1. Sr3In8Ge3 (Immm): DFT-r2SCAN 4d-projected local density of states at the Fermi level per eV per strontium atom 0.32, 5s-projected local density of states at the Fermi level per eV per indium atom 0.065, 5p-projected local density of states at the Fermi level per eV per indium atom 0.30, 4s-projected local density of states at the Fermi level per eV per germanium atom 0.085, 4p-projected local density of states at the Fermi level per eV per germanium atom 0.39
2. AlCSiY2 (P21/m, no. 11): DFT-r2SCAN mean net atomic charge of Y from Bader analysis 1.72 e, mean net atomic charge of Al from Bader analysis 1.56 e, mean net atomic charge of Si from Bader analysis -2.44 e, mean net atomic charge of C from Bader analysis -2.57 e